Simulation summary

PBEsol run on Ti3Mo2Pt [P4/mmm], (110) slab, 8.9 Å film finished: surface energy per unit area = 2.3 J m⁻²